Simulation summary

We ran rev-vdW-DF2 on the reaction Mo((CH3)3CN)2Cl2* → Mo((CH3)3CN)Cl2* + (CH3)3CN* on Mo(110) precovered with 11.4 O per nm² (1.75 nm² cell) (remark: this method missed its lab check on clean surfaces' barriers; the layer rearranges into a higher form than its reference, and a lower one may exist; it may split as it lands; the layer has a lower arrangement that the search missed) and found that its barrier height from the adsorbed reactant to the transition state is 0.94 eV.

When Ru(CO)5(a) → Ru(CO)4(a) + CO(a) on oxygen-precovered ruthenium (0001) at 5.0 O nm⁻² (1.59 nm² surface supercell) is calculated with optB88-vdW//rev-vdW-DF2 (remark: the same calculation in rev-vdW-DF2 missed its lab check on clean surfaces' barriers; a ligand is bound by another atom than usual; an adsorbed state may be short-lived), the barrier height from the adsorbed reactant to the transition state is 0.00 eV.

We ran RPBE//rev-vdW-DF2 on the reaction CH3CH2I* → CH2CH2I* + H* on Ir(111) precovered with 2.5 Me-amd per nm² (1.61 nm² cell, Me-amd: N,N'-dimethylacetamidinate) (remark: the reactant is unbound in this method, so this means little) and found that its barrier height from the adsorbed reactant to the transition state is 0.94 eV.

We ran optB88-vdW//rev-vdW-DF2 on AlH(CH3)2* dissociation to Al(CH3)2* + H* over I-precovered (6.8 nm⁻²), Al-terminated θ-CuAl2(001) (1.46 nm² surface supercell) (remark: the same calculation in rev-vdW-DF2 missed its lab check on clean surfaces' barriers; the surface itself rearranges; an adsorbed state may be short-lived; the layer rearranges into a higher form than its reference, and a lower one may exist) and found that its barrier height from the adsorbed reactant to the transition state is 0.75 eV.

When the reaction CH3N(CH3)CH2CH2NCH* → CH3N(CH3)CH2CH2N* + CH* on Al-terminated Ni2Al3(10-11) is calculated with r2SCAN+rVV10//rev-vdW-DF2 (remark: the same calculation in rev-vdW-DF2 missed its lab check), the barrier height from the adsorbed reactant to the transition state is 1.37 eV.

We ran RPBE//rev-vdW-DF2 on the reaction Rh(cyclo[CCHCHCHCH])* → Rh* + cyclo[CCHCHCHCH]* on Rh(100) (remark: an adsorbate's ring lies on the surface, and has nearly left its metal; the saddle has no imaginary mode on a rigid slab) and found that its barrier height from the adsorbed reactant to the transition state is 0.50 eV.

We ran optB88-vdW//rev-vdW-DF2 on the elementary step Mo(PF3)6* → Mo(PF3)5* + PF3* on the Si-terminated tetragonal MoSi2(112) slab bearing 2.4 Cl per nm² (1.65 nm² surface supercell) (remark: the same calculation in rev-vdW-DF2 missed its lab check on clean surfaces' barriers) and found that its barrier height from the adsorbed reactant to the transition state is 1.48 eV, its E_TS relative to the gas-phase reactant is 0.59 eV and its change in apparent activation energy relative to the clean surface, both measured from the gas phase is 0.08 eV.

We ran RPBE//rev-vdW-DF2 on the reaction Hf(N(CH3)2)Cp(NH)* → Hf(N(CH3)2)(Cp)* + NH* on Hf/N-terminated HfN(100) and found that its barrier height from the adsorbed reactant to the transition state is 2.14 eV.

When the reaction CH3CCHCCH2* → CH2CCHC* + CH3* on Co/Si-terminated CoSi2(110) is calculated with rev-vdW-DF2 (remark: this method missed its lab check), the barrier height from the adsorbed reactant to the transition state is 1.66 eV.

When the reaction Si(CH3)2(OC(CH3)(CHC(CH3)(O)))* → Si(CH3)(OC(CH3)(CHC(CH3)(O)))* + CH3* on Pt(111) is calculated with rev-vdW-DF2 (remark: this method missed its lab check), the barrier height from the adsorbed reactant to the transition state is 0.44 eV.

We ran RPBE//rev-vdW-DF2 on the reaction SiCl3I* → SiCl3* + I* on Si-terminated Mo5Si3(110) (remark: the reactant is unbound in this method, so this means little) and found that its barrier height from the adsorbed reactant to the transition state is 0.13 eV.

When the reaction RuCp2* → Ru(cyclo[CCHCHCHCH])(Cp)* + H* on Al-terminated RuAl(100) precovered with 16.1 H per nm² (1.61 nm² surface supercell) is calculated with rev-vdW-DF2 (remark: this method missed its lab check on clean surfaces' barriers; the barrier may be too high, as the path starts above the reactants' lowest state; the barrier may be too low, as DFT didn't follow the whole path), the barrier height from the adsorbed reactant to the transition state is 0.85 eV.

When the reaction Ti(cyclo[CCHCHCHCH])(CH3)2(Cp)* → Ti(CH3)2(Cp)* + cyclo[CCHCHCHCH]* on Si-terminated C49-TiSi2(021) (axes a < c < b) is calculated with RPBE//rev-vdW-DF2 (remark: DFT didn't follow the whole path), the barrier height from the adsorbed reactant to the transition state is 1.23 eV.

When the reaction CH2OH* → HCHO* + H* on Al-terminated D023-ZrAl3(110) is calculated with RPBE//rev-vdW-DF2, the barrier height from the adsorbed reactant to the transition state is 0.92 eV.

When the reaction NH* → H* + N* on Al/Ni-terminated NiAl(110) precovered with 7.5 Al(CH3) per nm² (0.94 nm² surface supercell) is calculated with r2SCAN+rVV10//rev-vdW-DF2 (remark: the same calculation in rev-vdW-DF2 missed its lab check on clean surfaces' barriers; an adsorbed state may be short-lived; the barrier may be too high, as the path starts above the reactants' lowest state; the surface itself rearranges; the layer rearranges into a higher form than its reference, and a lower one may exist), the barrier height from the adsorbed reactant to the transition state is 3.05 eV.

We ran RPBE//rev-vdW-DF2 on the reaction Al(N(CH3)2)3* → Al(N(CH3)2)2* + N(CH3)2* on Al/Sc-terminated Al3Sc(111) precovered with 2.0 (MeCp) per nm² (2.03 nm² cell) (remark: the surface itself rearranges; the reactant is unbound in this method, so this means little) and found that its barrier height from the adsorbed reactant to the transition state is 0.46 eV.